{"formula": "C5H5F5O2Zn", "sg": "P-1", "xc": "r2SCAN+rVV10", "energy above the convex hull [meV/atom]": 354, "atomisation energy per atom [eV atom⁻¹]": 4.40, "ρ [g/cc]": 2.28}
{"formula": "InPtScLi", "sg": "F-43m", "xc": "r2SCAN", "electronic density of states N(EF) with SO coupling [per eV per atom]": 0.64}
{"formula": "V5O12", "sg": "C2", "xc": "HSE06", "magnitude of the largest V magnetic moment within atomic spheres [μ_B]": 0.77}
{"formula": "ZnRh3La2Ge4", "sg": "P-4m2", "xc": "r2SCAN", "volume-normalised absorption cross-section of a small spherical particle in water over 400–700 nm [μm²/μm³]": 22, "volume-normalised absorption cross-section of a small spherical particle in water over 700–1350 nm [μm²/μm³]": 6.2}
{"formula": "CaCu4Au", "sg": "F-43m", "xc": "r2SCAN", "R(450 nm) [%]": 55, "R(550 nm) [%]": 57, "R(633 nm) [%]": 60, "R(650 nm) [%]": 60}
{"formula": "Al3NiMg", "sg": "Pnma", "xc": "r2SCAN", "shear elastic modulus [GPa]": 43.4, "elastic modulus [GPa]": 112, "lateral contraction ratio ν": 0.29, "ρ [g/cc]": 3.36, "bulk modulus of elasticity [GPa]": 87.3, "A^U": 0.60}
{"formula": "W2Zr2C3", "sg": "C2/m", "xc": "r2SCAN", "stiffness coefficient c46 [GPa]": -18.5}
{"formula": "Ac2SeO6", "sg": "Fm-3m", "xc": "HSE06", "calculated minimum direct band gap [eV]": 4.71, "calculated SOC-corrected band gap [eV]": 4.71, "calculated lowest direct energy gap with spin–orbit effects [eV]": 4.71}